At the DFT-r2SCAN level, Sb substituting for S (Sb_S) in tetragonal Ag3CrS4 (space group I-42m) (on 1 of 16 sublattice sites) shows a density of states within about 0.4 eV of the Fermi level of 0.375 states/eV per atom, a spin polarisation near the Fermi level of 43.49 %, a net spin moment of the cell of 5.092 μB and a largest spin moment on one atom of 1.881 μB.
At the DFT (LDA) level, tetragonal Ga3ZnAg4Ca2 (space group P-4m2) shows a density of states within about 0.4 eV of the Fermi level of 0.464 states/eV per atom.
According to AM05, tetragonal NiPtGe (space group P4/nmm) has a density of states within about 0.4 eV of the Fermi level of 0.232 states/eV per atom.
According to vdW-DF2, Cu substituting for Mn (Cu_Mn) in monoclinic In2MnS2Se2 (space group Cm) (on 1 of 4 sublattice sites) has a density of states within about 0.4 eV of the Fermi level of 0.226 states/eV per atom, a spin polarisation near the Fermi level of 33.40 %, a net spin moment of the cell of 4.124 μB and a largest spin moment on one atom of 3.770 μB.
At the DFT-r2SCAN level, Si substituting for C (Si_C) in cubic In2Y6C (space group Fm-3m) (on 1 of 4 sublattice sites) shows a density of states within about 0.4 eV of the Fermi level of 0.691 states/eV per atom.
According to DFT-HSE06, Al substituting for Zn (Al_Zn) (site 2 of 5) in tetragonal Zn12Ag3Ti (space group P4/mmm) (8.33% Al doping) (remark: doubtful: it relaxed to a cell whose proportions differ from the given one's by over 8%) has a density of states within about 0.4 eV of the Fermi level of 0.248 states/eV per atom.
At the DFT-PBEsol level, a neutral Mg antisite on the Sb site (Mg_Sb) (site 3 of 3) in tetragonal Ni3La2MgSb4 (space group P-4m2) (30-atom host supercell) shows a density of states within about 0.4 eV of the Fermi level of 0.412 states/eV per atom.
At the OFR2 level, orthorhombic Al2IrCoO8 (space group Immm) shows a density of states within about 0.4 eV of the Fermi level of 0.392 states/eV per atom, a spin polarisation near the Fermi level of -23.81 % and a largest spin moment on one atom of 0.545 μB.
At the DFT-HSE06 level, trigonal Ta3Sr2NaO9 (space group P-3m1) shows a density of states within about 0.4 eV of the Fermi level of 0.167 states/eV per atom.
According to DFT-r2SCAN, Mo3RuFe8 (space group P3m1) has a density of states within about 0.4 eV of the Fermi level of 0.903 states/eV per atom, a spin polarisation near the Fermi level of -23.06 % and a largest spin moment on one atom of 2.777 μB.
According to r2SCAN+D3(BJ)-ATM, Ta substituting for Pd in Pd (space group Fm-3m) (3.7% Ta) has a density of states within about 0.4 eV of the Fermi level of 1.353 states/eV per atom.
At the DFT (LDA) level, a neutral vacancy on the Sc sublattice (V_Sc) (13-fold site) in tetragonal RhSc4Mg3 (space group P4/mmm) (32-atom host supercell) shows a density of states within about 0.4 eV of the Fermi level of 0.988 states/eV per atom.
According to DFT-PBEsol, orthorhombic V2K2HF3Cl4 (space group Fmmm) has a density of states within about 0.4 eV of the Fermi level of 0.422 states/eV per atom, a spin polarisation near the Fermi level of 100 %, a largest spin moment on one atom of 1.386 μB and an energy of mixing from KVF2Cl2 and KVH2Cl2 in the P4/mmm structure of -0.739 meV/atom.
At the r2SCAN+rVV10+SOC level, Pb substituting for Al (Pb_Al) in antiperovskite AlTi3C (on 1 of 8 sublattice sites) shows a density of states within about 0.4 eV of the Fermi level of 0.674 states/eV per atom.
At the DFT-HSE06 level, monoclinic W3NbS3Se5 (space group Pm) shows a density of states within about 0.4 eV of the Fermi level of 0.178 states/eV per atom.
According to HSEsol, Mo substituting for Sn (Mo_Sn) in hexagonal SnCu3 (space group P63/mmc) (on 1 of 6 sublattice sites) has a density of states within about 0.4 eV of the Fermi level of 0.278 states/eV per atom.
According to DFT-r2SCAN, a neutral vacancy on the Al sublattice (V_Al) (14-fold site) in monoclinic Al8Fe4Ca (space group C2/m) (26-atom host supercell) has a density of states within about 0.4 eV of the Fermi level of 0.489 states/eV per atom, a spin polarisation near the Fermi level of -35.76 %, a net spin moment of the cell of 14.91 μB and a largest spin moment on one atom of 2.086 μB.
At the SOGGA level, Mg3Sc2Ru (space group P4/mmm) shows a density of states within about 0.4 eV of the Fermi level of 0.464 states/eV per atom.
According to DFT-PBEsol, Ge substituting for Si (Ge_Si) in tetragonal WV2Si2 (space group P4/mbm) (on 1 of 12 sublattice sites) has a density of states within about 0.4 eV of the Fermi level of 0.804 states/eV per atom.
According to DFT-PBEsol, orthorhombic ordered Hf1.5Zr0.5Co (space group Pmc21) has a density of states within about 0.4 eV of the Fermi level of 0.768 states/eV per atom, a shear modulus (Hill average) of 43.77 GPa, a Young's modulus (Hill average) of 118.9 GPa, a Poisson's ratio (Hill average) of 0.358, a longitudinal speed of sound in a polycrystal of 4.117 km/s and a transverse speed of sound in a polycrystal of 1.935 km/s.
According to DFT-HSE06, Nb substituting for Ta (site 2 of 2) in TaIr (space group Pmma) (4.17% Nb) (remark: doubtful: the cells may differ in a second way, such as a distortion that only some of them made, so their differences needn't come from the stated change) has a density of states within about 0.4 eV of the Fermi level of 0.361 states/eV per atom.
At the DFT-HSE06 level, Sb substituting for Ir (Sb_Ir) in NiAs-type SnIr (5.56% Sb doping) shows a density of states within about 0.4 eV of the Fermi level of 0.313 states/eV per atom.
According to vdW-DF-C09, cubic SnAuZr6 (space group Pm-3) has a density of states within about 0.4 eV of the Fermi level of 0.876 states/eV per atom.
At the vdW-DF-cx level, monoclinic Ir2Ba2S3O (space group Pm) shows a density of states within about 0.4 eV of the Fermi level of 0.437 states/eV per atom.
According to SG4, Ti2Nb3CN4 (space group P-6m2) has a density of states within about 0.4 eV of the Fermi level of 0.494 states/eV per atom.
At the DFT-r2SCAN level, Ta2VNi6Zn3 (space group Cmmm) shows a density of states within about 0.4 eV of the Fermi level of 0.587 states/eV per atom and an energy of mixing from VNi2Zn and TaNi2Zn in the P4/mmm structure of -7.799 meV/atom.
At the HISS level, tetragonal Pt2Ti2Mg (space group P4/mbm) shows a density of states within about 0.4 eV of the Fermi level of 0.397 states/eV per atom.
At the DFT-r2SCAN level, orthorhombic IrWNbTa2 (space group Fmm2) shows a density of states within about 0.4 eV of the Fermi level of 0.577 states/eV per atom and an energy of mixing from Ta2W2Ir and Ta2Nb2Ir in the I4/mmm structure of -28.01 meV/atom.
According to TM, trigonal Ga12Pd11NiHf12 (space group P3) has a density of states within about 0.4 eV of the Fermi level of 0.431 states/eV per atom.
According to DFT-HSE06, tetragonal PbZnS2 (space group P4/mmm) has a density of states within about 0.4 eV of the Fermi level of 0.134 states/eV per atom.
At the DFT-r2SCAN level, Mn substituting for Mg (Mn_Mg) in monoclinic Ni2MgCa2 (space group C2/m) (on 1 of 7 sublattice sites) shows a density of states within about 0.4 eV of the Fermi level of 0.481 states/eV per atom, a spin polarisation near the Fermi level of -2.43 %, a net spin moment of the cell of 4.72 μB and a largest spin moment on one atom of 4.034 μB.
According to DFT-PBEsol, rhombohedral Ni3IrSc2 (space group R-3m) has a density of states within about 0.4 eV of the Fermi level of 0.888 states/eV per atom.